Compound  Space group  System  Method  Remark  Average DOS within approximately ±0.2 eV of the Fermi level [states/eV per atom]  Spin polarization near the Fermi level [%]  Largest single-site spin moment (m<sub>max</sub>) [μB]  E<sub>strained</sub> − E<sub>unstrained</sub> [meV atom⁻¹]  Mean in-plane stress σ<sub>∥</sub> (positive = tensile) [GPa]
Mn<sub>6</sub>RuPtN<sub>2</sub>  P4/mmm  -1.5% equibiaxial strain in (001)  PBEsol  doubtful  1.138  -21.67  2.749  2.419  1.167